Calculated properties

yttrium magnesium manganese oxide (Y₄MgMn₃O₁₂) (P1̄, No. 2) was studied in r2SCAN+U, where its mean atomic volume equals 11.1 Å3/atom. Within r2SCAN+rVV10, cesium yttrium uranium telluride (Cs₂Y₂UTe₆) (C2/m, No. 12) is found to have a largest spin magnetic moment in an atom-centered sphere of 2.16 μB.